## Rh2AuZn3 (Cmmm)
r2SCAN results
interband ε2 (3 eV): 11
interband ε2 (5 eV): 7.4

## Sc4RhPt5 (C2/m)
r2SCAN results
interband ε2 (3 eV): 13
interband ε2 (5 eV): 13

## Ta5Mn (C2/m)
r2SCAN results
interband ε2 (3 eV): 19
interband ε2 (5 eV): 13

## Y3RhGa3Sn2 (P-62m)
r2SCAN results
interband ε2 (0.5 eV): 14
interband ε2 (0.75 eV): 11
interband ε2 (1 eV): 15
interband ε2 (1.25 eV): 21
interband ε2 (1.5 eV): 29
interband ε2 (2 eV): 21